Simulation summary

According to DFT-HSE06, Ca3Ag2Sn2Sb4 [P-3m1] has a density of states within about 0.4 eV of the Fermi energy of 0.105 states/eV per atom.
At the r2SCAN+rVV10 level, TiRuAl [Amm2] (+3% uniaxial strain along [001]) shows a density of states within about 0.4 eV of the Fermi energy of 0.921 states/eV per atom.